Simulation summary

Formula; Symmetry; System; Functional; Remark; Result
W2MoSi6; C222; at a pressure of 4 GPa; GGA-PBEsol; -; "longest center-to-vertex distance in the Mo coordination polyhedron 2.657 Å; volumetric strain -1.664 %"
MoO3; -; ultrathin sheet, +0.5% in-plane biaxial strain; GGA-PBEsol; doubtful; longest center-to-vertex distance in the Mo coordination polyhedron 2.136 Å